HISS + one-dimensional multiphonon theory with HSE06 coupling predicts that the Ga-vacancy pair (Ga_In–V_In) in bixbyite In2O3 [Ia-3] (In sites: CN = 6 to O, d_avg = 2.19 Å, and CN = 6 to O, d_avg = 2.19 Å, M = 2 μB (q = +1), 1 μB (q = 0)) (remark: the same atoms are lower as another defect; other routes probably dominate; such values missed their lab check badly, and real capture can be far faster) has a direct nonradiative multiphonon electron capture cross section at T = 300 K, initial charge state +1 of 2.8e-16 cm².
HISS + one-dimensional multiphonon theory with HSE06 coupling gives the Be-Mg pair (Be_Ga–Mg_Ga) in α-GaN (spin state with total moment 1 μB for defect charge +1 and 0 μB for defect charge 0) (remark: one charge is never the lowest (negative U); the spin is unsure; such values missed their lab check badly, and real capture can be far faster) a hole trapping cross-section at 300 K, direct multiphonon mechanism, trap charge 0 before capture of 1.6e-15 cm².
r2SCAN + one-dimensional multiphonon theory with HSE06 coupling predicts that Mo on Sn's site in rutile SnO2 [P42/mnm] (net spin 0 μB at charge +2 and 1 μB at charge +1) (remark: other routes probably dominate; depends on where the coupling is taken; such values missed their lab check badly, and real capture can be far faster) has a hole trapping cross-section at 300 K, direct multiphonon mechanism, trap charge +1 before capture of 6.4e-21 cm².
HSE06 + one-dimensional multiphonon theory predicts that the Be-Mg pair (Be_Si–Mg_Si) in 4H-SiC [P63mc] (h-site Si next to h-site Si, N↑ − N↓ equivalent to 1 μB with defect charge -1 and 0 μB with defect charge -2, not the ground-state form but a metastable one at charge -2) (remark: the spin is unsure; from an extrapolated curve; other routes probably dominate; such values missed their lab check badly, and real capture can be far faster) has a hole trapping cross-section at 300 K, direct multiphonon mechanism, trap charge -2 before capture of 1e-15 cm², a hole trapping cross-section at 150 K, direct multiphonon mechanism, trap charge -2 before capture of 1.5e-15 cm², a hole trapping cross-section at 450 K, direct multiphonon mechanism, trap charge -2 before capture of 1.2e-15 cm², a nonradiative hole capture coefficient at 300 K, direct multiphonon emission, for a centre initially in charge state -2 of 9.4e-09 cm³/s and an activation energy of the hole capture cross section near 300 K for charge state -2 of 0.00 eV.
DD-r2SCAN + one-dimensional multiphonon theory with HSE06 coupling predicts that Sb on Hf's site in HfZrO4 [Pc] (net spin 1 μB at charge -4 and 0 μB at charge -5) (remark: one charge is never the lowest (negative U); the same atoms are lower as another defect; an unsure charge correction; the carrier changes its orbital on the way; the repulsion is overstated; such values missed their lab check badly, and real capture can be far faster) has a direct nonradiative multiphonon electron capture cross section at T = 300 K, initial charge state -4 of 1.1e-20 cm².
r2SCAN + one-dimensional multiphonon theory with HSE06 coupling predicts that the C-vacancy pair (C_N–V_N) in beta-Si3N4 (first N site 3-coordinate by Si, mean 1.74 Å, second N site 3-coordinate by Si, mean 1.74 Å, spin-only moments 1 μB (charge -1) and 0 μB (charge -2), charge -1 in a higher-lying local minimum) (remark: the pair isn't bound at some charges; from an extrapolated curve; other routes probably dominate; such values missed their lab check badly, and real capture can be far faster) has a hole trapping cross-section at 300 K, direct multiphonon mechanism, trap charge -2 before capture of 3.3e-22 cm².
r2SCAN + one-dimensional multiphonon theory with HSE06 coupling predicts that Cu at the Ga position in cubic GaAs (spin state with total moment 2 μB for defect charge 0 and 1 μB for defect charge -1) (remark: depends on the cell's size; from an extrapolated curve; such values missed their lab check badly, and real capture can be far faster) has a hole trapping cross-section at 300 K, direct multiphonon mechanism, trap charge -1 before capture of 2.7e-14 cm².
HISS + one-dimensional multiphonon theory with HSE06 coupling gives the S-vacancy pair (S_O–V_O) in wurtzite ZnO (spin state with total moment 1 μB for defect charge +1 and 0 μB for defect charge 0) (remark: one charge is never the lowest (negative U); other routes probably dominate; such values missed their lab check badly, and real capture can be far faster) a hole trapping cross-section at 300 K, direct multiphonon mechanism, trap charge 0 before capture of 3.9e-19 cm².
DD-r2SCAN + one-dimensional multiphonon theory with HSE06 coupling predicts that Bi at the Ti position in anatase TiO2 [I41/amd] (spin state with total moment 1 μB for defect charge 0 and 0 μB for defect charge -1) (remark: one charge is never the lowest (negative U); other routes probably dominate; depends on where the coupling is taken; such values missed their lab check badly, and real capture can be far faster) has a direct nonradiative multiphonon electron capture cross section at T = 300 K, initial charge state 0 of 2e-19 cm².
HSE06 + one-dimensional multiphonon theory gives the C-La pair (C_O–La_Hf) in monoclinic HfO2 [P21/c] (4-coordinate O site, mean O–Hf bond length 2.20 Å, spin-only moments 0 μB (charge -1) and 1 μB (charge -2), charge -1 in a higher-lying local minimum) (remark: a lower electronic state was found; the host also self-traps holes; other routes probably dominate; depends on where the coupling is taken; such values missed their lab check badly, and real capture can be far faster) a hole trapping cross-section at 300 K, direct multiphonon mechanism, trap charge -2 before capture of 4.8e-23 cm², a hole trapping cross-section at 150 K, direct multiphonon mechanism, trap charge -2 before capture of 5.5e-24 cm², a hole trapping cross-section at 450 K, direct multiphonon mechanism, trap charge -2 before capture of 6.1e-22 cm², a nonradiative hole capture coefficient at 300 K, direct multiphonon emission, for a centre initially in charge state -2 of 3.2e-16 cm³/s and an activation energy of the hole capture cross section near 300 K for charge state -2 of 0.13 eV.
HISS + one-dimensional multiphonon theory with HSE06 coupling predicts that the Hf-vacancy pair (Hf_In–V_Ga) in ZnGaInO4 [P2/m] (cation-ordered model, 6-fold O-coordinated In site, mean neighbour distance 2.19 Å, spin moment 1 μB at charge +1 and 2 μB at charge 0, higher-energy local minimum at charge +1) (remark: may be a broken-symmetry spin state; one charge is never the lowest (negative U); the carrier's state changes on the way, so the curve is extrapolated; the carrier changes its orbital on the way; from an extrapolated curve; other routes probably dominate; such values missed their lab check badly, and real capture can be far faster) has a direct nonradiative multiphonon electron capture cross section at T = 300 K, initial charge state +1 of 1.7e-21 cm².
HSE06 + one-dimensional multiphonon theory gives the Sc-vacancy pair (Sc_Al–V_Al) in wurtzite AlN (spin state with total moment 2 μB for defect charge -1 and 1 μB for defect charge -2) (remark: the carrier changes its orbital on the way; from an extrapolated curve; other routes probably dominate; such values missed their lab check badly, and real capture can be far faster) a hole trapping cross-section at 300 K, direct multiphonon mechanism, trap charge -2 before capture of 5e-22 cm², a hole trapping cross-section at 150 K, direct multiphonon mechanism, trap charge -2 before capture of 3.8e-22 cm², a hole trapping cross-section at 450 K, direct multiphonon mechanism, trap charge -2 before capture of 1.4e-21 cm², a nonradiative hole capture coefficient at 300 K, direct multiphonon emission, for a centre initially in charge state -2 of 4.6e-15 cm³/s and an activation energy of the hole capture cross section near 300 K for charge state -2 of 0.04 eV.
HSE06 + one-dimensional multiphonon theory predicts that the P-vacancy pair (P_Ge–V_Ge) in zinc-blende SiGe [F-43m] (alloy with ordered site occupancy, spin-only moment 0 μ_B at charge state +1, 1 μ_B at charge state 0, higher-energy metastable configuration at charge state 0) (remark: the same atoms are lower as another defect; from an extrapolated curve; such values missed their lab check badly, and real capture can be far faster) has a hole trapping cross-section at 300 K, direct multiphonon mechanism, trap charge 0 before capture of 7.9e-14 cm², a hole trapping cross-section at 150 K, direct multiphonon mechanism, trap charge 0 before capture of 1.5e-13 cm², a hole trapping cross-section at 450 K, direct multiphonon mechanism, trap charge 0 before capture of 5.4e-14 cm², a nonradiative hole capture coefficient at 300 K, direct multiphonon emission, for a centre initially in charge state 0 of 1.4e-06 cm³/s and an activation energy of the hole capture cross section near 300 K for charge state 0 of -0.03 eV.
r2SCAN + one-dimensional multiphonon theory with HSE06 coupling predicts that the Al-C pair (Al_Si–C_i) in diamond cubic Si (M_tot = 1 μ_B at q = 0, M_tot = 0 μ_B at q = -1, metastable state at q = -1) (remark: such values missed their lab check badly, and real capture can be far faster) has a direct nonradiative multiphonon electron capture cross section at T = 300 K, initial charge state 0 of 7.6e-15 cm².
HSE06 + one-dimensional multiphonon theory predicts that Bi at the Y position in bixbyite Y2O3 (Y site in a shell of 6 O, mean radius 2.28 Å, charge states 0 and -1 with net moments of 0 μB and 1 μB respectively) (remark: one charge is never the lowest (negative U); such values missed their lab check badly, and real capture can be far faster) has a direct nonradiative multiphonon electron capture cross section at T = 300 K, initial charge state 0 of 3.9e-15 cm², a direct nonradiative multiphonon electron capture cross section at T = 150 K, initial charge state 0 of 5.8e-15 cm², a direct nonradiative multiphonon electron capture cross section at T = 450 K, initial charge state 0 of 3e-15 cm², a nonradiative electron capture coefficient at 300 K, direct multiphonon emission, for a center initially in charge state 0 of 6.3e-08 cm³/s and an activation energy of the electron capture cross-section near 300 K, charge state 0 of -0.02 eV.
HISS + one-dimensional multiphonon theory with HSE06 coupling gives the Bi-C pair (Bi_Ge–C_Ge) in diamond-cubic Ge (spin state with total moment 1 μB for defect charge 0 and 0 μB for defect charge -1) (remark: from an extrapolated curve; such values missed their lab check badly, and real capture can be far faster) a direct nonradiative multiphonon electron capture cross section at T = 300 K, initial charge state 0 of 3.6e-14 cm².
DD-r2SCAN + one-dimensional multiphonon theory with HSE06 coupling gives vanadium (V, which isn't a vacancy) on Zr's site in monoclinic ZrO2 [P21/c] (net spin 1 μB at charge 0 and 2 μB at charge -1) (remark: the carrier changes its orbital on the way; the host also self-traps holes; from an extrapolated curve; other routes probably dominate; such values missed their lab check badly, and real capture can be far faster) a hole trapping cross-section at 300 K, direct multiphonon mechanism, trap charge -1 before capture of 5.2e-21 cm².
r2SCAN + one-dimensional multiphonon theory with HSE06 coupling predicts that Cr at the Ti position in tetragonal TiSrO3 (spin state with total moment 1 μB for defect charge +1 and 2 μB for defect charge 0) (remark: the carrier changes its orbital on the way; depends on the cell's size; may include a distortion of the host itself; from an extrapolated curve; such values missed their lab check badly, and real capture can be far faster) has a hole trapping cross-section at 300 K, direct multiphonon mechanism, trap charge 0 before capture of 1.2e-14 cm².
r2SCAN + one-dimensional multiphonon theory with HSE06 coupling predicts that Li at a substitutional site in diamond (C) (spin state with total moment 2 μB for defect charge +1 and 3 μB for defect charge 0) (remark: the spin is unsure; other routes probably dominate; depends on where the coupling is taken; such values missed their lab check badly, and real capture can be far faster) has a hole trapping cross-section at 300 K, direct multiphonon mechanism, trap charge 0 before capture of 1e-16 cm².
r2SCAN + one-dimensional multiphonon theory with HSE06 coupling gives Cu on Si's site in Si2N2O [Cmc21] (net spin 1 μB at charge -2 and 0 μB at charge -3) (remark: the repulsion is overstated; depends on where the coupling is taken; such values missed their lab check badly, and real capture can be far faster) a direct nonradiative multiphonon electron capture cross section at T = 300 K, initial charge state -2 of 9.4e-21 cm².
HISS + one-dimensional multiphonon theory with HSE06 coupling predicts that Ge at the Al position in sapphire (Al2O3) (spin state with total moment 0 μB for defect charge +1 and 1 μB for defect charge 0) (remark: one charge is never the lowest (negative U); from an extrapolated curve; near or past the s-wave limit, so it only shows fast capture; such values missed their lab check badly, and real capture can be far faster) has a direct nonradiative multiphonon electron capture cross section at T = 300 K, initial charge state +1 of 8.3e-13 cm².
HSE06 + one-dimensional multiphonon theory gives Ca on Ga's site next to a vacancy of O in beta-Ga2O3 [C2/m] (on the O site with 3 Ga neighbours at a mean 1.91 Å and the Ga site with 6 O neighbours at a mean 2.00 Å, net spin 0 μB at charge +1 and 1 μB at charge 0) (remark: one charge is never the lowest (negative U); one vibration describes it poorly; the host also self-traps holes; other routes probably dominate; such values missed their lab check badly, and real capture can be far faster) a hole trapping cross-section at 300 K, direct multiphonon mechanism, trap charge 0 before capture of 1.6e-22 cm², a hole trapping cross-section at 150 K, direct multiphonon mechanism, trap charge 0 before capture of 1.4e-23 cm², a hole trapping cross-section at 450 K, direct multiphonon mechanism, trap charge 0 before capture of 1.5e-21 cm², a nonradiative hole capture coefficient at 300 K, direct multiphonon emission, for a centre initially in charge state 0 of 9.8e-16 cm³/s and an activation energy of the hole capture cross section near 300 K for charge state 0 of 0.13 eV.
HISS + one-dimensional multiphonon theory with HSE06 coupling predicts that the C-vacancy pair (C_Si–V_O) in alpha-quartz SiO2 (M_tot = 0 μ_B at q = 0, M_tot = 1 μ_B at q = -1, metastable state at q = -1) (remark: from an extrapolated curve; such values missed their lab check badly, and real capture can be far faster) has a direct nonradiative multiphonon electron capture cross section at T = 300 K, initial charge state 0 of 4.7e-18 cm².
r2SCAN + one-dimensional multiphonon theory with HSE06 coupling gives Sb on La's site in hexagonal La2O3 [P-3m1] (net spin 1 μB at charge +1 and 0 μB at charge 0) (remark: one charge is never the lowest (negative U); the host also self-traps holes; from an extrapolated curve; near or past the s-wave limit, so it only shows fast capture; depends on where the coupling is taken; such values missed their lab check badly, and real capture can be far faster) a hole trapping cross-section at 300 K, direct multiphonon mechanism, trap charge 0 before capture of 2e-14 cm².
r2SCAN + one-dimensional multiphonon theory with HSE06 coupling gives a Ga antisite on the P site in zinc-blende GaP (spin state with total moment 1 μB for defect charge -1 and 0 μB for defect charge -2) (remark: other routes probably dominate; such values missed their lab check badly, and real capture can be far faster) a direct nonradiative multiphonon electron capture cross section at T = 300 K, initial charge state -1 of 2.8e-22 cm².
DD-r2SCAN + one-dimensional multiphonon theory with HSE06 coupling gives Al at the Si position in zircon (ZrSiO4) (spin state with total moment 2 μB for defect charge +1 and 1 μB for defect charge 0) (remark: the same atoms are lower as another defect; the carrier changes its orbital on the way; from an extrapolated curve; such values missed their lab check badly, and real capture can be far faster) a hole trapping cross-section at 300 K, direct multiphonon mechanism, trap charge 0 before capture of 1.1e-14 cm².
HSE06 + one-dimensional multiphonon theory predicts that Sn on Hf's site in HfSiO4 [I41/amd] (net spin 1 μB at charge -1 and 0 μB at charge -2) (remark: one charge is never the lowest (negative U); the repulsion is overstated; such values missed their lab check badly, and real capture can be far faster) has a direct nonradiative multiphonon electron capture cross section at T = 300 K, initial charge state -1 of 2.6e-21 cm², a direct nonradiative multiphonon electron capture cross section at T = 150 K, initial charge state -1 of 8.5e-23 cm², a direct nonradiative multiphonon electron capture cross section at T = 450 K, initial charge state -1 of 1.8e-20 cm², a nonradiative electron capture coefficient at 300 K, direct multiphonon emission, for a center initially in charge state -1 of 1.2e-14 cm³/s and an activation energy of the electron capture cross-section near 300 K, charge state -1 of 0.13 eV.
HSE06 + one-dimensional multiphonon theory predicts that Bi on In's site in zinc-blende InP [F-43m] (net spin 0 μB at charge +2 and 1 μB at charge +1) (remark: other routes probably dominate; such values missed their lab check badly, and real capture can be far faster) has a hole trapping cross-section at 300 K, direct multiphonon mechanism, trap charge +1 before capture of 3.6e-19 cm², a hole trapping cross-section at 150 K, direct multiphonon mechanism, trap charge +1 before capture of 1.7e-19 cm², a hole trapping cross-section at 450 K, direct multiphonon mechanism, trap charge +1 before capture of 4.7e-19 cm², a nonradiative hole capture coefficient at 300 K, direct multiphonon emission, for a centre initially in charge state +1 of 5.1e-12 cm³/s and an activation energy of the hole capture cross section near 300 K for charge state +1 of 0.02 eV.